First-principles data

r2SCAN with HSE06 band edges run on Ba2SrTeO6 (R-3), La on Sr's site, in the growth that favours it most finished: formation energy at the VBM for charge state +1 = -3.06 eV, formation energy at the VBM for charge state -1 = 5.76 eV
HSE06 hybrid DFT run on Sr7GeN6 (Pbcn), interstitial Ge finished: (4+/2+) transition level above the valence band = 0.44 eV, (4+/2+) transition level below the conduction band = 1.71 eV, (2+/+) double donor level above the valence band = 1.27 eV, (2+/+) double donor level below the conduction band = 0.88 eV
r2SCAN meta-GGA run on V2Zn3O8 (Cmce, orthorhombic), neutral missing vanadium atom, V-rich finished: E_f (unrelaxed) = 16.42 eV, change in net magnetic moment = 1 μB
r2SCAN meta-GGA run on Ir3LuB2 (P6/mmm, hexagonal), (11-21) face, half a plane of Ir termination above LuIr2B2 finished: electron work function = 4.80 eV
HSE06 hybrid DFT run on β-Ga2O3 (C2/m, monoclinic), complex formed by an aluminum dopant on a gallium site and a zirconium dopant on a gallium site finished: defect magnetic moment μ in the q = +1 state = 0 μB
HSE06 hybrid DFT run on laurionite-type BaOHI, (001) face, I termination above H, from the bulk band edges finished: CBM depth below vacuum = 1.47 eV
DD-RSH-CAM run on sodalite-type Mg4P6N12S, sulfur interstitial finished: (0/−) acceptor level above the valence band = 5.44 eV, (0/−) acceptor level below the conduction band = 2.13 eV, (−/2−) double acceptor level above the valence band = 5.80 eV, (−/2−) double acceptor level below the conduction band = 1.76 eV
r2SCAN with HSE06 band edges run on Cu3PS4 (Pmn21, orthorhombic), zinc dopant on a copper site, Wyck. 2a, frac. coords. 0 0.15 0 finished: unpaired-spin count for q = +1 = 0.00, unpaired-spin count for q = 0 = 1, unpaired-spin count for q = -1 = 0.00
HSE06 hybrid DFT run on ZrHfO4 (Pc, monoclinic), complex formed by a tungsten dopant on a hafnium site and a missing hafnium atom, ordered alloy phase (remark: some electrons of W_Hf–v_Hf(-7) may be the host's own; W_Hf–v_Hf(-7) may not be converged; W_Hf–v_Hf can rearrange into a lower defect; some electrons of W_Hf(-3) may be the host's own; v_Hf can rearrange into a lower defect; a level of W_Hf–v_Hf may be missing) finished: binding energy E_b for W_{Hf}[3−] + V_{Hf}[4−] ⇌ (W_{Hf}–V_{Hf})[7−] (isolated defects minus complex) = -1.04 eV
HSE06 hybrid DFT run on MoMgTeO6 (P21212, orthorhombic), oxygen interstitial finished: (2+/+) double donor level above the valence band = 0.91 eV, (2+/+) double donor level below the conduction band = 3.28 eV, (+/0) donor level above the valence band = 1.03 eV, (+/0) donor level below the conduction band = 3.16 eV, (0/2−) transition level above the valence band = 2.52 eV, (0/2−) transition level below the conduction band = 1.67 eV
r2SCAN meta-GGA run on hexagonal GaN, complex formed by a lithium dopant on a gallium site and a scandium dopant on a gallium site finished: minimum energy found with respect to the nearest pair for charge -2 and defect–defect distance 4.5 Å = 0.05 eV
r2SCAN+U run on SnVO5P (P-1, triclinic), (100) face, O termination above Sn, from the bulk band edges finished: ionisation energy = 4.76 eV
r2SCAN+rVV10 run on CaSrN (R-3m), random alloy finished: atomic volume = 26.5 A^3/atom
r2SCAN with HSE06 band edges run on MgGaF5 (C2221), Li on Mg's site (remark: further charges may be stable) finished: zero-phonon line for electron capture in charge state 0 = 5.20 eV, relaxation energy for electron capture in charge state 0 = 2.19 eV, mean energy of the phonons coupled to electron capture by a center of charge 0 = 45 meV, lower-bound estimate of the Huang–Rhys parameter S for electron trapping in charge state 0 = 49.1, configuration-coordinate crossing-point barrier for electron capture by the 0 charge state = 1.03 eV, emission peak energy for radiative electron capture in charge state 0 = 3.01 eV
r2SCAN+rVV10 with HSE06 band edges run on AlK3P2 (P-1, triclinic), silicon dopant on a phosphorus site, Wyckoff position 2i (0.5, 0.83, 0.32), at the chemical potential limit that most favours the defect (remark: further charges may be stable) finished: defect formation energy E^f for a mid-gap Fermi level = 0.86 eV
r2SCAN meta-GGA run on TaPd2 (Immm), (110) surface, ending in TaPd2 over TaPd2 finished: surface energy σ = 2.04 J/m²